First-principles data

monoclinic InAlPSb in P21/m, #11
functional: PET-OMAD-S (machine-learned potential)
bulk modulus: 50 GPa

hexagonal HfNi6Zn in P-6m2, #187
functional: PBEsol
volume: 11.8 Å³/atom